First-principles data

With DFT-PBE, we obtain for HfMoS4 (No. 115) (in the HfZrS4 lattice) a net magnetic moment of 0.33 μB/atom.
With DFT-r2SCAN, we obtain for Sr3Ni2Sn4O14 (C2) a net magnetic moment of 0.09 μB/atom.
With TPSS, we obtain for ordered CrHf0.5Ti0.5N2 (No. 10) (sheared by +1.2% between the [100] and [010] axes) (remark: doubtful) a net magnetic moment of 0.51 μB/atom.
With PBE+U, we obtain for Ag3NiO3 (P42/mnm) a net magnetic moment of 0.00 μB/atom.
With DFT-PBE, we obtain for bcc cobalt metal a net magnetic moment of 1.75 μB/atom. In the lab, it shows a saturation moment per atom of 1.41 μB (bcc).
Calculations on CsFeW2O8 (No. 165) with DFT-r2SCAN yield a net magnetic moment of 0.42 μB/atom.
With DFT-PBE, we obtain for FeIrNi2 (No. 25) a net magnetic moment of 1.05 μB/atom.
With DFT-PBEsol, we obtain for SmPd2Al2 (No. 139) a net magnetic moment of 1.20 μB/atom.
With vdW-DF-cx, we obtain for PbSrRu2O6 (No. 225) (in the BaSrRu2O6 lattice) a net magnetic moment of 0.33 μB/atom.
Calculations on Sr2FeSO6 (Fm-3m) with DFT-PBEsol yield a net magnetic moment of 0.41 μB/atom.
Calculations on Fe2CoPtB2 (No. 8) with WC yield a net magnetic moment of 0.95 μB/atom.
With DFT-PBE, we obtain for FeCo2NiB2 (Cm) (-1% biaxial strain in the (001) plane) (remark: doubtful) a net magnetic moment of 0.74 μB/atom.